Computed values

CaBiCrO5 (Pbca) by r2SCAN+U (remark: the magnetic order is undecided) => net spin moment 0.12 μB/atom
Mg2Ni3O8 (C2/m), W on Ni's site by r2SCAN, against HSE06's band edges => defect-related photoluminescence (PL) peak energy 1.13 eV, classical energy barrier to non-radiative capture at the defect 0.61 eV
TlGaSe2 (thallium gallium diselenide) (I4/mcm) by the Wannier-Mott model (on r2SCAN's masses and permittivity) (remark: by the Wannier-Mott model) => theoretical exciton binding energy included in the optical gap 0.04 eV
Ti8N5 (P-4m2), (001) face by r2SCAN meta-GGA (remark: on the Ti2N side of (001), next to Ti) => r2SCAN NH3* dissociation barrier 0.88 eV, r2SCAN activation energy for NH3 dissociation from the gas phase 0.05 eV, NH3 dissociated-state energy with the fragments next to each other (r2SCAN meta-GGA) -1.98 eV, NH3 dissociation TS energy (r2SCAN) 0.05 eV
γ-molybdenum monocarbide (P-6m2), (20-21) face by r2SCAN meta-GGA => specific surface energy 3.42 J/m^2
CaMg2N2 (calcium magnesium nitride) (P-3m1), (0001) face by r2SCAN meta-GGA => E_vac − E_VBM 3.23 eV
Li2Se2 (P-1) by HSE06 hybrid DFT => ΔE_f -0.99 eV/atom
CdZnGe2As4 (I-4) by r2SCAN+rVV10 => crystal density 5.48 g/cm^3, energy above the convex hull of competing phases 10 meV atom⁻¹, atomisation energy per atom 3.09 eV/atom
Au5Cu7 (P4/mmm), (113) face by r2SCAN meta-GGA => workfunction 4.95 eV
MnGa4 (Im-3m) by r2SCAN+rVV10 => surface energy γ of the lowest-energy face in its most stable termination 1.14 J/m^2
PdAuIn2 (P-3m1) by RPBE (remark: on (10−10)) => areal double-layer capacitance C_dl from DFT-RPBE 20.4 μF/cm², zero-charge potential calculated with the RPBE functional -0.93 V
BiPd5Mg2 (Pbam) by r2SCAN meta-GGA => crystal density 9.93 g/cm^3, energy above the convex hull of competing phases -12 meV atom⁻¹, atomisation energy per atom 3.80 eV/atom, density of states at the Fermi level 0.39 per eV per atom
Li2SrGeTe4 (I-42m) by r2SCAN+rVV10 (remark: no self-trapped carrier was found) => stabilisation energy of the self-trapped hole relative to the delocalised hole 0.00 eV
Y6Cu2Ag (Immm), (101) surface by r2SCAN+rVV10 => specific surface energy 1.21 J/m^2
Bi2ZnBa (I4/mmm), (101) face by r2SCAN meta-GGA => workfunction 3.70 eV
Ir12Y36CO12 (Pmm2), spin polarization neglected by r2SCAN meta-GGA => ΔE_f -1.65 eV/atom